TiNb(PO4)3 (R3c) / r²SCAN / per-atom electron population of the occupied O(2p) states: 5.0 / normalized first moment of the occupied O 2p projected density of states about the VBM: -2.95 eV
Ca2HfO4 (Pbam) / r²SCAN / bulk modulus B_0: 136 GPa
La3Cu4Ga4 (Immm) / r²SCAN / D(E_F): 0.80 per eV per atom
Cu9Au2Ge (P4/mmm) / r²SCAN / unscreened free-carrier plasma energy ħω_p: 7.55 eV / smallest principal Drude plasma energy ħω_p: 7.40 eV / Q_LSP (−ε′/ε″) at 633 nm: 1.0 / percentage of solar radiation absorbed by an opaque slab: 23 % / luminous transmittance T_lum for a 10 nm thin film: 32 % / spectral width of the indefinite-permittivity range: 0.00 eV